Calculated properties

Calculations on substitutional platinum on the tungsten site (Pt_{W}) in 2H-tungsten diselenide (in the growth that favours it most, with chemical potentials relative to the elements of -1.33 eV for Pt and -1.83 eV for W) with r2SCAN+rVV10 with HSE06 band edges (remark: not converged with the cell's size; not checked against measurements) yield a formation energy with Fermi level at valence band top (charge +1) of 2.83 eV.

Calculations on a Si atom (in Cl2Si; bonded to 2 Cl, and to 2 Co of the surface) of reacted SiH2Cl2 (split into Cl2Si (on Co) and 2 × H (on Co)) on bare Co(0001) (coverage 1.19 per nm²) with r2SCAN+rVV10 (remark: other products may be lower) yield a shortest bond length Si-Cl of 2.06 Å, a longest bond length Si-Cl of 2.13 Å, a shortest bond length Si-Co (to the surface) of 2.20 Å, a longest bond length Si-Co (to the surface) of 2.21 Å and a height above the adsorbate-free surface's top heavy atom of 1.9 Å.

Calculations on the reaction [C6H5N]H* + Hf(NEtMe)4 → [C6H5N]Hf(NEtMe)3* + HNEtMe (Hf(NEtMe)4 = tetrakis(ethylmethylamido)hafnium) at a full inhibitor layer of aniline (bound by aniline → C6H6N* + ½ H2; 1.9 per nm²) on bare Ru(0001) (1.57 nm² cell, gas at 10 Pa) with transition-state theory on optB88-vdW//r2SCAN+rVV10 (remark: not checked against measurements; with estimated vibrations) yield a log10 of the net rate per site in s⁻¹, ignoring competing reactions (150 °C) of 2.5, a log10 of the net rate per site in s⁻¹, ignoring competing reactions (250 °C) of 0.7 and a log10 of the net rate per site in s⁻¹, ignoring competing reactions (350 °C) of -0.5.

With r2SCAN with spin–orbit coupling + Boltzmann transport with a constant relaxation time, we obtain for Zr5CSb3 [P63/mcm] (r2SCAN structure) (remark: the same calculation in r2SCAN missed its lab check on Hall coefficients for a constant mean free path) an ordinary weak-field Hall coefficient at 295 K (negative if electron-like) (field along a) of -4.00 ×10⁻¹⁰ m³/C, an ordinary weak-field Hall coefficient at 295 K (negative if electron-like) (field along c) of -25.4 ×10⁻¹⁰ m³/C and an ordinary weak-field Hall coefficient at 295 K (negative if electron-like) (averaged over directions) of -11.1 ×10⁻¹⁰ m³/C.

Calculations on AlMe2Cl adsorbed on GaN(0001), with H on three in four of the top Ga atoms (coverage 0.95 per nm², intact) with HSE06-D3//r2SCAN+rVV10 (remark: not checked against measurements; the slab has an unscreened polarization field; a bond of the surface opens) yield an adsorption energy (against half a free [AlMe2Cl]2 molecule) of -1.37 eV.

Calculations on interstitial oxygen in amorphous In2O3 (at a site where it rests at charge 0 as a peroxide ion, with O bonded to In at 2.13 Å, and O bonded to In at 2.11 Å, In at 2.17 Å, Fermi level at the conduction band minimum, against ½O2) with HSE (remark: a learned potential made the glass; not checked against measurements, and a related check on crystals missed; one site in one model) yield a formation energy (charge 0) of 0.88 eV.

With r²SCAN, we obtain for a Ga atom (neighbours O at 1.85, 1.87, 1.91 and 1.94 Å; nearest metal Ga at 2.66 Å; 2.3 Å from the defect) at an O vacancy holding one H (charge 0; as H on metal; the missing O was bonded to 2 Ga and 2 Zn; nearest metals Zn at 1.8 Å, Ga at 1.9 Å, Zn at 2.2 Å, Ga at 2.3 Å and Ga at 3.2 Å) in amorphous GaZnO_x (Ga/Zn = 5/1) (remark: not checked against measurements; a learned potential made the glass; this method's Ga and In couplings were 30 to 70% too small in two measured radicals; the isotropic part lacks core polarization; this form is never the stable one in HSE06) an isotropic ⁶⁹Ga hyperfine coupling of 411 MHz, a principal ⁶⁹Ga hyperfine value (smallest in size) of 365 MHz, a principal ⁶⁹Ga hyperfine value (middle in size) of 373 MHz and a principal ⁶⁹Ga hyperfine value (largest in size) of 495 MHz.

Calculations on a Ga atom (bonded to 5 O; 3.80 Å from the defect) at an O vacancy (charge +2; the missing O was bonded to 3 Ga; nearest metals Ga at 2.3 Å, Ga at 2.4 Å, Ga at 2.7 Å, Ga at 3.0 Å and Ga at 3.3 Å) in amorphous Ga2O3 (a-Ga2O3) with LAK on r2SCAN geometries (remark: such values missed their lab check; a learned potential made the glass) yield a quadrupole coupling C_Q of ⁷¹Ga of -18.1 MHz.

Calculations on the CsCl-type NiAl(110)–O–CsCl-type NiAl(110) junction with 15.5 O atoms per nm² (listed from the bottom up, close-packed rows parallel) with RPBE (remark: the same calculation in r2SCAN missed its lab check; an idealized interface; the parted faces rebuild; a lower structure may exist) yield a work of separation (at the weakest cut) of 1.51 J/m².

Calculations on the 180° domain wall on the (10-10) plane in wurtzite ZnO (the zigzag inversion boundary IDB*) with GGA-PBEsol (remark: not checked against measurements) yield a wall energy of 161.4 mJ/m² and a change in polarization across the wall of 170.6 μC/cm².

Calculations on the reaction [C5H7O2]* + Mo(CO)6 → [C5H7O2]Mo(CO)5* + CO at a full inhibitor layer of acetylacetone (enol) (bound by Hacac + OH* → C5H7O2* + H2O; 3.6 per nm²), less one molecule per cell, on a-Al2O3 (7.2 OH/nm²) (1.11 nm² cell) with r2SCAN+rVV10 (remark: not checked against measurements; one patch of a glass that a learned potential made; the slab has a lower form) yield a transition-state energy (relative to the separated reactants) of 0.79 eV, an activation barrier (from the adsorbed state) of 1.29 eV, a reaction energy (from the separated reactants to the adsorbed products) of 0.32 eV and a reaction energy (from the separated reactants to the separated products) of 0.43 eV.

With r2SCAN+rVV10, we obtain for the band of the bend of CH bonded to two C (mixed with the bend of OH bonded to two Hf; the 8th highest in wavenumber of 9 such; one mode per cell) at the reacting site after the step OH* + aniline → NHPh* + H2O on hydroxylated m-HfO2(-111) with 2.3 terminal and 2.3 bridging OH groups per nm² (1.3 nm² cell) (remark: such values missed their lab check in r2SCAN+rVV10; the product may have lower forms) a harmonic wavenumber of 864 cm-1.